Formula, Symmetry, System, Theory, Remark, Result
TiTaO4, Cmmm, (010) surface, DFT-r2SCAN, -, specific surface energy 0.61 J/m^2
La2BeO4, Pnma, -, DFT-r2SCAN, -, calculated E_gap 3.38 eV
YSiBrF4, P21/m, -, "an independent-particle absorption spectrum (r2SCAN, shifted to HSE06's gap)", -, calculated absorption onset relative to the band gap 0.00 eV; double refraction for 589 nm light 0.408; 589 nm refractive index 1.70
Ca3Ag4I10, P-1, -, "r2SCAN with the gap of HSE06, with independent particles", -, 193 nm k value of the film 1.14; n_film(193 nm) 2.13
CuGaGeSiAs2P2(10-1) surface, P1, -, DFT-r2SCAN, may be polar, specific surface energy 1.01 J/m^2
ZnBeS2, Pmm2, -, DFT-HSE06, -, calculated minimum direct band gap 3.92 eV; calculated density 3.39 g cm⁻³; ΔE vs. competing phases 37 meV per atom
Zn2BeO3, Cmc21, temperature: 300, DFT-r2SCAN, -, phonon thermal conductivity along the c axis at room temperature from r2SCAN Boltzmann transport calculations 21.87 W m⁻¹ K⁻¹
TaVIr2Ge2, P-4m2, -, DFT-r2SCAN, -, elastic shear modulus 79 GPa; Young's modulus (Y) 211 GPa
WSiP3, P-3m1, -, r2SCAN+D4, -, net spin moment 0.00 μ_B/atom
Al2Si, P63/mmc, -, DFT-r2SCAN, -, average volume per atom 15.6 Å³/atom
Ta7Fe17Al8, Fm-3m, -, DFT-r2SCAN, -, E_f -0.23 eV per atom
MgVO2, R-3m, -, r2SCAN+U, -, average volume per atom 9.7 Å³/atom